* monoclinic Y2ScBN4 (Cm, No. 8): GGA-PBEsol reciprocal of the direction-averaged inverse hole effective mass 1.694 m₀, polycrystalline shear modulus in the Voigt-Reuss-Hill approximation 22.07 GPa, modulus of elasticity (Hill average) 60.83 GPa, Voigt-Reuss-Hill Poisson ratio ν_VRH 0.379, aggregate compressional wave velocity VP 5.385 km/s
* rhombohedral Cd4S3Se (R3m, No. 160), +1% biaxial strain in the (0001) plane: GGA-PBE reciprocal of the direction-averaged inverse hole effective mass 0.307 m₀, energy difference ΔE with respect to the unstrained lattice 1.186 meV per atom, average in-plane stress (σxx + σyy)/2 (tensile > 0) 0.880 GPa
* trigonal WMo3S3Se5 (P3m1, No. 156), -3.6% biaxial strain in the (0001) plane: LDA (remark: doubtful: the gap is so narrow that the bands may be inverted) reciprocal of the direction-averaged inverse hole effective mass 1.732 m₀
* ZnSnO3 (R32), at 5 GPa: LDA+U reciprocal of the direction-averaged inverse hole effective mass 1.719 m₀